rev-vdW-DF2 predicts that the elementary step SiCl4* → SiCl3* + Cl* on TaSi2(10-12) (Si termination) with CH3O pre-adsorbed at 6.5 per nm² (lateral cell area: 1.53 nm²) (remark: this method missed its lab check on clean surfaces' barriers; the barrier may be too high, as the path starts above the reactants' lowest state; the surface itself rearranges; the layer rearranges into a higher form than its reference, and a lower one may exist; the barrier may be too low, as DFT didn't follow the whole path) has an activation barrier from the adsorbed reactant of 1.32 eV and an energy of the transition state relative to the gas-phase reactant of 1.01 eV.
r2SCAN meta-GGA gives the complex formed by the H interstitial and a Si-on-Hf antisite in hafnon (hafnium orthosilicate) (most stable geometry for each charge state) (remark: the supercell may bias an open shell's anisotropy; not checked against measurements) a lowest principal value of the elastic dipole (positive if it expands the crystal) (charge +2, Fermi level at the valence band top) of -18.3 eV, a middle principal value of the elastic dipole (positive if it expands the crystal) (charge +2, Fermi level at the valence band top) of -6.1 eV and a highest principal value of the elastic dipole (positive if it expands the crystal) (charge +2, Fermi level at the valence band top) of 10.8 eV.
HSE06 hybrid DFT predicts that O_As near the interface of Al2O3 on In0.5Ga0.5As(001) with As termination (9.4 Å into the In0.5Ga0.5As from interface 2, the lower As-terminated (001) face of In0.5Ga0.5As against Al2O3, at a site bonded to 2 Ga + 2 In) (remark: one site in one model; this method missed its lab check) has an effective correlation energy U (charge 0) of -0.29 eV.
r2SCAN meta-GGA predicts that a vacant Al site close to the coherent, pseudomorphic Al0.5Ga0.5N/GaN(0001) interface (6.0 Å into the Al0.5Ga0.5N from interface 2, the N face, (000-1), of GaN against Al0.5Ga0.5N, at a site bonded to 4 N, Fermi level at the VBM of GaN, against fcc Al) (remark: one site in one model; not checked against measurements) has a formation energy (charge 0) of 9.34 eV, a formation energy (charge -1) of 10.08 eV, a formation energy (charge -2) of 11.27 eV and a formation energy (charge -3) of 12.71 eV.
TASK gives In_i point defect near the interface of a-HfO2 on a-InGaZn4O7 (2.7 Å into the amorphous HfO2 from interface 1, bonded to 5 O at charge +3, bonded to 2 Hf + 3 O at charge +1) (remark: one site in one model; one charge is only metastable; not converged with the cell's size; the same calculation in HSE06 missed its lab check) a transition level above valence band of amorphous InGaZn4O7 (+3/+2) of 3.76 eV and a transition level above valence band of amorphous InGaZn4O7 (+3/+1) of 2.87 eV.
r2SCAN-D4//ωB97X-D3(BJ) predicts that the ligand redistribution GeH2Cl2(g) + SiH4(g) → GeH3Cl(g) + SiH3Cl(g) (remark: not checked against measurements) has an activation enthalpy at 298 K (from separated reactants, singlet path) of 148.6 kJ/mol.
binary-encounter-Bethe (BEB) theory on G0W0 levels//ωB97X-D3(BJ) gives gaseous Ru(PMe3) (name: (trimethylphosphine)ruthenium) (remark: not checked against measurements) a total electron-impact ionization cross section at 8 eV of 1.38 Å², a total electron-impact ionization cross section at 10 eV of 3.09 Å², a total electron-impact ionization cross section at 12 eV of 4.88 Å², a total electron-impact ionization cross section at 15 eV of 7.82 Å², a total electron-impact ionization cross section at 20 eV of 12.9 Å² and a total electron-impact ionization cross section at 30 eV of 19.2 Å².
r2SCAN+rVV10 + harmonic transition-state theory on rescaled r2SCAN geometries and vibrations predicts that diffusion of interstitial H in tetragonal tantalum metal (space group P4_2/mnm) (without tunneling correction, fastest direction, weak anisotropy) (remark: the same calculation in r2SCAN missed its lab check on activation energies) has a log10 of the diffusivity in m²/s (100 °C) of -12.8, a log10 of the diffusivity in m²/s (400 °C) of -9.8, a log10 of the diffusivity in m²/s (800 °C) of -8.5, an activation energy of diffusion (Arrhenius slope at 400 °C) of 0.48 eV and a log10 of the diffusion prefactor D0 in m²/s (400 °C) of -6.1.
RPBE//r2SCAN+rVV10 predicts that the reaction Zr* + F* + HCOOH(g) → Zr(HCOO)* + HF(g) at the added Zr atom (originally bonded to 6 F) on β-ZrF4(100) plus one ZrF4 formula unit (A = 1.54 nm² per surface cell) (remark: not checked against measurements) has a reaction energy of the ligand's uptake of 0.40 eV.
HSE06 hybrid DFT gives a C dangling bond (backed by three C) near the SiO2/diamond(111) interface (0.9 Å into the diamond from interface 1) (remark: one site in one model; this method failed its lab check on Si and SiC) a vertical level above valence band of diamond (charge 0 to -1) of 3.51 eV, a relaxation energy after the vertical transition (charge 0 to -1) of 0.32 eV, a vertical level above valence band of diamond (charge -1 to 0) of 2.83 eV, a relaxation energy after the vertical transition (charge -1 to 0) of 0.36 eV and a mass-weighted displacement ΔQ between the charge states (0/-1) of 0.7 amu^½ Å.
r2SCAN meta-GGA gives an In atom (bonded to 5 O; to 6 O without the defect; 2.93 Å from the defect) at interstitial H (charge -1; as H on metal; nearest metals In at 1.8 Å, In at 2.0 Å, Zn at 2.5 Å, Zn at 2.7 Å and In at 2.9 Å) in amorphous InGaZnO_x (In/Ga/Zn molar ratio 5/1/3) (remark: not checked against measurements; a learned potential made the glass; usually not the lowest form at this charge; without the cell's charged background, about 0.2 eV higher per unit of positive charge; with the core hole its sign may differ) an initial-state In 1s binding-energy shift (relative to its element's mean in the defect-free film) of 0.01 eV and an initial-state In 1s binding-energy shift (relative to the same atom without the defect) of -0.23 eV.
DFT (PBEsol) gives the perovskite compound PbTiO3 ((111) film, in-plane biaxial strain of 0%, s.g. Cm, pseudocubic lattice vectors a ≤ b ≤ c) (remark: the same calculation in r2SCAN+rVV10 missed its lab check; the cell is polar, so this may be a frozen ferroelectric's response; r2SCAN+rVV10 missed a lab check of how strain shifts anatase's soft mode) a soft-mode frequency along a of 53 cm-1, a soft-mode frequency along b of 53 cm-1, a soft-mode frequency along c of 136 cm-1, a soft-mode share of the ionic permittivity along a of 0.52, a soft-mode share of the ionic permittivity along b of 0.52 and a soft-mode share of the ionic permittivity along c of 0.56.
r2SCAN meta-GGA predicts that a Ga vacancy near the interface of SiO2 on the polar faces of GaN (3.3 Å into the GaN from interface 1, the Ga face, (0001), of GaN against SiO2) (remark: one site in one model; the defect moves or rebonds away from this site; the same calculation in HSE06 missed its lab check) has a transition level above valence band of GaN (+3/+2) of 0.37 eV, a transition level above valence band of GaN (+3/0) of 0.17 eV and a transition level above valence band of GaN (+2/0) of 0.07 eV.
r2SCAN with semicore states predicts that an O atom (bonded to 3 In and 1 Zn at 2.01 to 2.26 Å) in amorphous In-Ga-Zn oxide (In:Ga:Zn = 3:2:1) (defect-free, quenched sample 6) (remark: such values missed their lab check; a learned potential made the glass) has a quadrupole coupling C_Q of ¹⁷O of 2.67 MHz.
r2SCAN + T-matrix and Boltzmann transport gives As incorporated on the In sublattice in rhombohedral indium gallium zinc oxide (space group R3m) (ordered model, q = +2, n_def = 1×10²⁰ cm⁻³, without phonon-carrier scattering) (remark: this method missed its lab check on dopants that give free carriers; the defect's scattering is probably a little low; the real, disordered material conducts heat much less well) a mean phonon-defect scattering rate from the force-constant change alone (0.5 THz) of 0.022 ns⁻¹, a mean phonon-defect scattering rate from the force-constant change alone (1 THz) of 0.32 ns⁻¹, a mean phonon-defect scattering rate from the force-constant change alone (1.5 THz) of 1.6 ns⁻¹ and a mean phonon-defect scattering rate from the force-constant change alone (2 THz) of 4.9 ns⁻¹.
r2SCAN+rVV10 predicts that a loss peak (mostly the symmetric C-H stretch of CH3 bonded to N) in the infrared difference spectrum (after less before, reacting groups only, field normal to the surface, 20 cm-1 line width) of the step N-Hf(NH2)(NEtMe)2* + NH3 → N-Hf(NH2)2(NEtMe)* + HNEtMe (earlier: Hf(NEtMe)4 binds at N-H and loses NEtMe as HNEtMe, then NH3 replaces the grafted group's NEtMe with NH2, releasing HNEtMe) on β-Si3N4(0001) with 6.0 NH2/nm² and 6.0 NH/nm² (A_cell = 1.5 nm²) (remark: such values missed their lab check in r2SCAN+rVV10; the product may have lower forms) has a harmonic wavenumber of 2920 cm-1.
r2SCAN meta-GGA gives Au incorporated on the Ta sublattice in tetragonal Ta4N5 (space group I4/m) (remark: not checked against measurements) a solution energy (against bulk Au and bulk Ta) of 6.16 eV.
r2SCAN+rVV10 predicts that a freestanding (101)-oriented tetragonal HfO2 (P42/nmc) thin film with a thickness of 6 cation layers (hkl referred to a 3.6×3.6×5.2 Å cell, p(1×2) surface cell, clean surfaces, 2 Al substituting Hf and 1 O vacancy per 89 Å², dopants at the film centre) (remark: not checked against measurements; the doped film is only metastable) has a mean change on doping in the bond vectors of cation layer 1 (counted from the surface, mean of both faces) of 0.10 Å, a mean change on doping in the bond vectors of cation layer 2 (counted from the surface, mean of both faces) of 0.15 Å and a mean change on doping in the bond vectors of cation layer 3 (counted from the surface, mean of both faces) of 0.23 Å.
rev-vdW-DF2 on r2SCAN+rVV10 geometries gives the reaction W-O + HBr → W-Br + H-O of one molecule with one W-O bond in amorphous-phase WO3 (attack at the W of one WO5 unit, 1.91 Å bond taken as typical, leaving O shared by 2 W with a bridging angle of 108°) (remark: barely checked against measurements; a learned potential made the glass; its cells are open ones, with large voids; probably about 0.2 eV too low, to judge by coupled cluster on molecules; the search is unsure in glasses with a metal; the attacked bond doesn't fully break) a transition-state energy (relative to the free gas and the empty glass) of 0.25 eV and an activation barrier (from the molecule's lowest state beside the bond) of 0.80 eV.
ωB97X-D3(BJ) predicts that the complex formed between TaI5 and GeH3 prior to the gas-phase abstraction yielding TaI4 and GeH3I (spin multiplicity 2) has a Ta-I distance (bond that the reaction breaks) of 2.68 Å, a Ta-I Mayer bond order (bond that the reaction breaks) of 1.14, a Ge-I distance (bond that the reaction forms) of 3.47 Å and a Ge-I Mayer bond order (bond that the reaction forms) of 0.09.
PBEsol ΔSCF on r2SCAN+rVV10 geometries predicts that a surface O atom (bonded to Ga, and to Si of the adsorbate; 0.7 Å above the adsorbate-free surface's top heavy atom) beside reacted SiF4 (split into F3Si (on Ga and O) and F (on Ga)) on clean (010) surface of β-Ga2O3 (0.73 nm⁻² coverage) (remark: its lab check passed, but had no case like this; the surface is metastable, as it has a lower form; other products may be lower) has a core-level O 1s binding energy (from the vacuum level of the adsorbate-free surface, calibrated to one measured line) of 538.03 eV and a core-level O 1s binding-energy shift (relative to the substrate's own line) of 1.60 eV.
r2SCAN on HSE06 geometries gives the complex formed by O incorporated on the As sublattice and Be incorporated on the Ga sublattice in cubic gallium(III) arsenide (charge -1, spin 1/2, about Cs symmetry, nucleus: Ga with 3 As at 2.46 Å, with the most spin) (remark: this charge is never the stable one; the isotropic part lacks core polarization; in a test radical the isotropic part was over 25% off the all-electron value) an isotropic ⁶⁹Ga hyperfine coupling a of 1771 MHz and an axial ⁶⁹Ga hyperfine coupling b (A∥ = a + 2b) of 79.4 MHz.
HSE06 ΔSCF gives a Zn atom (bonded to 4 O at 1.89 to 2.08 Å and 1 F at 2.18 Å; bonded to the added F; 6.6 Å into the amorphous InGaZnO4 from the interface) at Sn on Ga's site with added F (charge 0; 5.0 Å into the amorphous InGaZnO4 from the interface) in a stack of model 2 of an amorphous SiO2 film on amorphous InGaZnO4 (remark: atoms' shifts narrowly missed their lab check; one small model of the interface) a core-level Zn 2p binding-energy shift (relative to the mean line inside the amorphous InGaZnO4 without the defect) of -0.22 eV.
r2SCAN meta-GGA predicts that Hf on Si's site next to interstitial K in alpha-quartz SiO2 (space group P3221) (charge +1, atom: Hf with 4 O at 1.91 to 1.97 Å, part of the defect) has a Bader charge of Hf (ground state) of 2.60 e.
r2SCAN meta-GGA predicts that the complex formed by Li incorporated on the Al sublattice and Be incorporated on the Al sublattice in wurtzite aluminum nitride (space group P6_3mc) (most stable geometry for each charge state) (remark: the pair may not be bound; not checked against measurements) has a lowest principal value of the elastic dipole (positive if it expands the crystal) (charge -2, Fermi level at the valence band top) of -12.4 eV, a middle principal value of the elastic dipole (positive if it expands the crystal) (charge -2, Fermi level at the valence band top) of 6.7 eV and a highest principal value of the elastic dipole (positive if it expands the crystal) (charge -2, Fermi level at the valence band top) of 8.0 eV.
r2SCAN+rVV10 predicts that a C atom (in a molecule with no bond to the surface; bonded to 3 H and C; one of 4 alike) of intact adsorbed SiH3(NiPr2) on am-Al2O3 with a surface OH concentration of 7.2 per nm² (0.90 nm⁻² coverage) (remark: one small patch, and a learned potential made the glass; the surface is metastable, as it has a lower form) has a bond length C-H of 1.09 Å, a bond length C-C of 1.53 Å and a height above the adsorbate-free surface's top heavy atom of 3.6 Å.
r2SCAN meta-GGA gives one impact of a neutral 50 eV Ar atom on freestanding graphene (0° incidence along the surface normal, b = 1.10 Å and b = 1.11 Å for two top-layer C atoms, T_s = 0 K) (remark: not checked against measurements; a longer run might end differently; one trajectory, not a mean) a lasting energy change (of the relaxed slab and whatever left it, at rest, over the untouched slab and the free projectile) of 8.44 eV.
RPBE on r2SCAN geometries predicts that Cu diffusion by exchange with a vacancy in cubic rhodium aluminide (space group Pm-3m) (substitutional on the Al site, paired with an Al vacancy, chemical potentials limited by the elemental phases or spontaneous vacancy formation, competing compounds neglected) (remark: the same calculation in r2SCAN missed its lab check; diffusion in real samples may be far faster) has an activation energy of diffusion with equilibrium vacancies (Rh-rich) of 2.27 eV and an activation energy of diffusion with equilibrium vacancies (Al-rich) of 3.85 eV.
rev-vdW-DF2 predicts that an adsorbed Ag5 cluster on the basal plane of monolayer 1T-SnS2 (best structure from the search, no reaction with the substrate) (remark: the same calculation in r2SCAN+rVV10 missed its lab check) has a binding energy per atom against isolated adatoms (positive if bound) of 0.19 eV, an energy to detach one atom as an isolated adatom of 0.22 eV, an energy per atom relative to the bulk metal of 0.87 eV, a binding energy per atom against free atoms (positive if bound) of 1.90 eV and an energy to split into adsorbed clusters of 3 and 2 atoms of 0.97 eV.
PBEsol ΔSCF on r2SCAN+rVV10 geometries gives an In atom (in C2H6In; bonded to 2 C, and to 2 O of the surface) of the adsorbed product of the step O-H* + InMe3 → O-InMe2* + CH4 on hydroxylated cubic bixbyite In2O3(111) (3.4 bridging OH/nm²) (0.56 nm⁻² coverage) (remark: its lab check passed, but had no case like this; its calibration, in a metal, may not carry over; the product may have lower forms) a core-level In 3d5/2 binding energy (from the vacuum level of the adsorbate-free surface, calibrated to one measured line) of 448.73 eV.
r2SCAN+rVV10 gives the ligand transfer F* + Al(CH3)3 → CH3* + AlF(CH3)2, which hands CH3 to a top Al atom (originally bonded to 5 F) on α-AlF3 (11-20) surface (A = 1.39 nm² per surface cell) (remark: not checked against measurements) an energy of the most strongly bound state found (relative to the separated reactants) of -2.79 eV and a reaction energy (from the most strongly bound state found to the separated products) of 2.49 eV.
r2SCAN on r2SCAN+rVV10 geometries predicts that reacted HBr (split into Br (on Zn) and H (on S)) on zinc-blende ZnS(110) at 1 ML H2S (one per top Zn), a third of it split into SH and H (0.82 nm⁻² coverage) (remark: the surface is metastable, as it has a lower form; other products may be lower) has a shift of the vacuum level by the adsorbate (relative to the adsorbate-free surface) of 0.25 eV.